Mg4S3Te (space group Cm); DFT-r2SCAN (remark: doubtful); hole effective mass mh* harmonically averaged over directions 0.636 m0